When a (11-20)-oriented surface of trigonal InAl2P2As (space group P3m1) (film thickness 4.0 Å) is calculated with GGA-PBEsol, the ionization potential is 5.72 eV.
We ran PBE0@PBE on a (001)-oriented surface of monoclinic BaSeS3 (space group P2_1/m) (film thickness 6.8 Å) and found that its ionization potential is 5.96 eV.
When a (010)-oriented surface of monoclinic HfZrO4 (space group P2_1/m) (film thickness 5.4 Å) is calculated with LDA, the ionization potential is 6.12 eV.
We ran RPBE on the (11-20) surface of Ga3As2Sb (space group P3m1) (6.2 Å film) and found that its ionization potential is 4.70 eV.